When trigonal CdZn₃S₂Se₂ [P3m1, trigonal] (-1.2% (0001) biaxial strain) is calculated with DFT-PBE (remark: doubtful), the total (electronic + ionic) dielectric constant is 10.6.
When cubic RuTiAl₂ [Fm3̄m, cubic] (in the RuNiAl₂ lattice) is calculated with MACE-MPA-0 (machine-learned potential), the single-crystal elastic constant C11 is 222.7 GPa, the single-crystal elastic constant C12 is 277.9 GPa and the single-crystal elastic constant C44 is 161.9 GPa.
When tetragonal HfZr₂SnS₈ [I4̄, tetragonal] is calculated with MACE-MPA-0 (machine-learned potential), the formation enthalpy is -1.08 eV per atom.
We ran AM05 on ThAl [Cmcm] (+1.2% uniaxial strain along [100]) and found that its computed E_gap is 0.00 eV.